{"compound": "LiNO3", "space_group": "R-3c, #167", "system": "absolute temperature 300 K", "method": "r2SCAN", "four phonon percent of heat carrying phonons scattering": 9, "tunnelling percent of conductivity": 11}
{"compound": "Ca(HSeO3)2·H2O", "space_group": "P-1, #2", "system": "absolute temperature 300 K", "method": "r2SCAN", "four phonon percent of heat carrying phonons scattering": 10, "tunnelling percent of conductivity": 29}
{"compound": "B3KO9Zn4", "space_group": "P2/c, #13", "system": "absolute temperature 300 K", "method": "r2SCAN", "four phonon percent of heat carrying phonons scattering": 25, "tunnelling percent of conductivity": 41}
{"compound": "Yb2RuH6", "space_group": "Fm-3m", "system": "at 300 K", "method": "r2SCAN", "four phonon percent of heat carrying phonons scattering": 24, "tunnelling percent of conductivity": 3}